First-principles data

formula; system; theory; result
trimethyl(pyrrolidino)silane adsorbed on bare TiN(100); coverage 0.86 per nm², intact; r2SCAN+rVV10; "shortest N-Ti bond length between adsorbate and surface 2.62 angstrom; largest change in silicon-nitrogen bond length on adsorption 0.056 angstrom; largest change in carbon-nitrogen bond length on adsorption 0.040 angstrom"
EtNH2 adsorbed on bare anatase TiO2(101); coverage 0.86 per nm², intact; r2SCAN+rVV10; "shortest N-Ti bond length between adsorbate and surface 2.27 angstrom; largest change in carbon-nitrogen bond length on adsorption 0.017 angstrom; largest change in carbon-hydrogen bond length on adsorption -0.010 angstrom"